Calculated properties

RPBE on rescaled r2SCAN geometries run on Ir (Fm3̄m), defect pair of copper and off-center oxygen, each replacing one iridium atom,, separated by 1.92 Å, their lattice sites by 2.72 Å, 2 host atoms adjacent to both, 2 Ir around O, 108-site supercell (remark: the same calculation in r2SCAN missed its lab check on indium's pairs in Cu and Ag; may include binding to the vacancy beside O) finished: binding energy (positive if they attract) = 0.200 eV